Calculated properties

| Crystal | Symmetry | Case | Theory | Density of states within about 0.2 eV of the Fermi energy [states/eV per atom] | Spin polarization ratio near the Fermi energy [%] | Largest local magnetic moment (spin contribution) [Bohr magnetons] |
|---|---|---|---|---|---|---|
| GdFe2B2 | I4/mmm | (100) surface, 5.4 Å film | HISS | 0.244 | 38.43 | 6.969 |